First-principles data

Compound, Space group, System, Method, Remark, Result
LiSeAsS (010) surface, "Cm, no. 8", 5.3 Å thick film, PBEsol, -, calculated band gap 1.2 eV
RbNdS2, "R-3m, no. 166", -, HSE06, -, largest local magnetic moment (spin contribution) 2.834 Bohr magnetons
AgBiW2O8, I-4, "neutral H interstitial, 24-atom cell", r2SCAN, -, total spin magnetic moment of the cell 1 Bohr magnetons
MnS2, "P63mc, no. 186", "two-dimensional crystal, 2 layers thick", r²SCAN+rVV10, -, largest local magnetic moment (spin contribution) 3.159 Bohr magnetons
Ta4NbC4 (001) surface, "I4/m, no. 87", 8.9 Å thick film, HSE06, doubtful: it includes the strain energy of another functional's geometry, surface energy γ 2.0 J/m²
MgPb2S2Se (11-20) surface, "P3m1, no. 156", 4.1 Å thick film, r2SCAN, -, EA 2.7 eV
Nb6NiAu, Pm-3, "Pt substituting for Ni, 1 in 4", LDA, -, DOS near EF (about ±0.4 eV) 1.151 states/eV per atom
Au2SbTe (11-20) surface, "R-3m, no. 166", 4.0 Å thick film, r2SCAN, -, surface energy γ 0.6 J/m²
RbAlS2, "C2/c, no. 15", -, PBEsol, -, extinction coefficient at 193 nm 1.572; mean long-wavelength refractive index 1.887
KAuCdS2, P2/c, "(010) surface, 5.3 Å film", HISS, -, EA 2.3 eV
Cr2MoVN4, "P-6m2, no. 187", -, r2SCAN, -, DOS near EF (about ±0.2 eV) 0.443 states/eV per atom
Sc6FeZn5 (001) surface, "Immm, no. 71", 6.9 Å thick film, HSE06, -, calculated band gap 0.0 eV